Computed values

Crystal	Space group	System	Functional	Remark	Formation energy E_f [eV]
LiMg₁₄Sn	#38	neutral magnesium vacancy (site 6 of 7), 32-atom supercell, referenced to the pure elements	GGA-PBE	doubtful: it includes the strain energy of another functional's geometry	0.7
MoAs	P63/mmc	neutral Mo vacancy (site 2 of 2), 32-atom cell, Mo-rich	revTPSS	doubtful: it includes the strain energy of another functional's geometry	0.4
Li₂Si	#166	neutral lithium vacancy (13-fold site), 24-site supercell, μ_Si at the Si-rich limit	r2SCAN+D3(BJ)	doubtful: it includes the strain energy of another functional's geometry	1.0
TiNbAl₆	#12	neutral aluminum vacancy (next to 8 Al, 3 Nb and 1 Ti), 24-atom supercell, referenced to the pure elements	GGA-PBE	doubtful: it includes the strain energy of another functional's geometry	2.7
BiSb3Te6	Cm	neutral Bi-on-Sb antisite (site 3 of 3), 30-atom cell, from the pure elements	GGA-PBEsol	-	-0.2
MgZnSi₂O₆	#146	neutral fluorine interstitial, 40-atom supercell, referenced to the pure elements	SevenNet-l3i5 (machine-learned potential)	-	1.7
NbWS₂Se₂	#187	neutral selenium vacancy, 24-atom supercell, referenced to the pure elements	SevenNet-0 (machine-learned potential)	doubtful: it includes the strain energy of another functional's geometry	1.4
GeBi2Te4	R3m	neutral Li interstitial, 28-atom cell, from the pure elements	rVV10	-	-0.7